Compound, Space group, System, Functional, Remark, Result
rhombohedral TaNb4C5, "R-3m, rhombohedral", "neutral Nb monovacancy (V_Nb) (site 1 of 2), periodic cell with 40 atoms", hybrid DFT (HSE06), -, density of states within about 0.4 eV of the Fermi level 0.257 states/eV per atom
monoclinic WMo2S5Te, "Cm, monoclinic", "two-dimensional (2D) nanosheet, number of layers: 1", DFT (r2SCAN), doubtful: it includes the strain energy of another functional's geometry, formation energy -0.81 eV/atom
tetragonal SmBi2O4Br, "P4/mmm, tetragonal", "neutral Br antisite on the Bi site (Br_Bi), periodic cell with 32 atoms", DFT (PBEsol), -, mean outward shift of the defect site's first shell of neighbours 0.037 Å; largest shift of a host atom 0.083 Å
hexagonal Y3InO, "P63/mmc, hexagonal", "La replacing Y (La_Y), 16.7% La doping", HSEsol, -, density of states within about 0.4 eV of the Fermi level 0.690 states/eV per atom
trigonal In3N2P, "P3m1, trigonal", "neutral N monovacancy (V_N) (site 2 of 4), 36-atom cell, chemical potentials of the pure elements", DFT (PBEsol), -, formation energy 0.78 eV
tetragonal Ti4CuGa5(110) surface, "P4/m, tetragonal", thickness t = 8.8 Å, r2SCAN+SOC, -, density of states within about 0.2 eV of the Fermi level 0.851 states/eV per atom
triclinic RbCl3, "P-1, triclinic", -, EV93, -, mean electronic relative permittivity 2.703; long-wavelength refractive index (mean over directions) 1.644
ZrNbO4F, P2221, "S substituting for O (next to 1 Nb), 1 in 16", r2SCAN+D3(BJ)-ATM, -, substitution energy 3.44 eV
hexagonal LaRhGe(11-20) surface, "P63/mmc, hexagonal", thickness t = 8.5 Å, MACE-MPA-0 (machine-learned potential), -, surface energy 1.03 J/m2
cubic Ti6Ir7Al16, "Fm-3m, cubic", -, SOGGA, -, formation energy -0.73 eV/atom
BaCuSe2, -, "film with its surfaces parallel to the (001) planes, approximately 9 Å thick, indexed in the ordered unit cell, with Te on the outermost Se sites", HISS, -, computed band gap 0.00 eV
Ca2SnTe3, Immm, "(100) surface, 8.9 Å film", r2SCAN+rVV10+SOC, doubtful: it includes the strain energy of another functional's geometry, surface energy 0.56 J/m2